When a 2D form of Sb2Te3 (antimony telluride) is calculated with DFT (r2SCAN), the ionization potential (IP) is 5.13 eV.
When a 2D form of SnS2 (tin disulfide) is calculated with DFT-PBE, the ionization potential (IP) is 6.81 eV.
We ran PBE+U on a 2D form of ZrMo2O8 (zirconium molybdate) and found that its ionization potential (IP) is 8.80 eV.
We ran WC on a 2D form of GaS (gallium(II) sulfide) (both in-plane lattice constants changed by +1.2%) and found that its ionization potential (IP) is 6.13 eV.
When a sheet of InI is calculated with DFT (r2SCAN), the ionization potential (IP) is 5.13 eV.
We ran DFT-PBE on a 2D form of GeBi2Te4 (remark: doubtful) and found that its ionization potential (IP) is 5.26 eV.
We ran DFT (r2SCAN) on a 2D form of GeBiSbTe4 (remark: doubtful) and found that its ionization potential (IP) is 5.25 eV.
We ran DFT-PBEsol on a 2D form of Sb4S3SeTe2 (uniaxially strained in-plane by -1.2%, normal to a shortest lattice vector) (remark: doubtful) and found that its ionization potential (IP) is 5.19 eV.
We ran DFT-PBE on a 2D form of SnBiInTe4 (remark: doubtful) and found that its ionization potential (IP) is 4.87 eV.
We ran DFT-PBE on a 2D form of Zr2S2SeTe and found that its ionization potential (IP) is 4.98 eV.
We ran hybrid DFT (HSE06) on a 2D form of BiSbS3 (lattice parameters set to BiSbSe3 values) (remark: doubtful) and found that its ionization potential (IP) is 6.68 eV.
When a 2D form of HfZrO4 (HZO) (uniaxially strained in-plane by +2%, normal to a shortest lattice vector) is calculated with HSE06@PBE, the ionization potential (IP) is 8.97 eV.